DFT results

When a surface Zn atom (bonded to 3 O, and to O of the adsorbate; 1.4 Å below the adsorbate-free surface's top heavy atom; one of 2 alike) beside intact adsorbed Mo(CO)6 on ZnO(0001) (wurtzite, hydroxylated, 5.6 bridging OH/nm²) (surface coverage 0.92 nm⁻²) is calculated with r2SCAN+rVV10 (remark: the slab has an unscreened polarization field; a bond of the surface opens), the shortest Zn–O bond length is 1.94 angstrom, the Zn-O bond length (max) is 1.98 angstrom and the Zn–O(ads) bond length is 2.07 angstrom.